Compound  Space group  Functional  Result
GdPaRu2  P4/mmm  r2SCAN meta-GGA  average Bader charge of Gd 1.35 e; average Bader charge of Pa 1.23 e; average Bader charge of Ru -1.29 e
La3Si2Zn3  Cmcm  r2SCAN meta-GGA  average Bader charge of La 1.40 e; average Bader charge of Zn -0.60 e; average Bader charge of Si -1.20 e
α-Mo2O8Zr  -  r2SCAN+rVV10  average Bader charge of Zr 2.79 e; average Bader charge of Mo 2.78 e; average Bader charge of O -1.04 e
Zr(SeO3)2  P21/c  r2SCAN meta-GGA  average Bader charge of Zr 2.77 e; average Bader charge of Se 2.17 e; average Bader charge of O -1.19 e
AgF6NaRh  P42nm  r2SCAN meta-GGA  average Bader charge of Na 0.91 e; average Bader charge of Ag 1.04 e; average Bader charge of Rh 1.90 e; average Bader charge of F -0.64 e
WMnP  Pnma  r2SCAN meta-GGA  average Bader charge of W 0.77 e; average Bader charge of Mn 0.44 e; average Bader charge of P -1.21 e
CeK3Se8Y3  R-3m  r2SCAN+rVV10  average Bader charge of K 0.81 e; average Bader charge of Ce 1.85 e; average Bader charge of Y 1.97 e; average Bader charge of Se -1.27 e
GaNiPdZn  F-43m  r2SCAN meta-GGA  average Bader charge of Ni -0.19 e; average Bader charge of Pd -0.67 e; average Bader charge of Zn 0.41 e; average Bader charge of Ga 0.44 e
AgMgP  P63/mmc  r2SCAN meta-GGA  average Bader charge of Mg 1.67 e; average Bader charge of Ag -0.34 e; average Bader charge of P -1.34 e
HfSc2Zn6  P6/mmm  r2SCAN meta-GGA  average Bader charge of Sc 1.51 e; average Bader charge of Hf 1.35 e; average Bader charge of Zn -0.73 e
RuTa5  P4/mmm  r2SCAN meta-GGA  average Bader charge of Ta 0.25 e; average Bader charge of Ru -1.26 e
Al4Ga3MgSr2  P-4m2  r2SCAN meta-GGA  average Bader charge of Sr 1.33 e; average Bader charge of Mg 1.42 e; average Bader charge of Ga -1.72 e; average Bader charge of Al 0.27 e